{"formula": "TiSi3C4(11-20)", "sg": "P3m1, trigonal", "case": "film 7.8 angstroms in thickness", "xc": "PET-OMAD-S+D3(BJ) (machine-learned potential)", "surface formation energy [J m-2]": 2.82}
{"formula": "ordered Si0.5Ge2.5N4", "sg": "Pm, monoclinic", "case": "neutral silicon on the germanium site (site 2 of 5), cell size N_atoms = 28", "xc": "r2SCAN meta-GGA", "average outward breathing displacement of the defect's nearest neighbours [Å]": -0.083, "maximum host-atom displacement Δr_max [Å]": 0.092}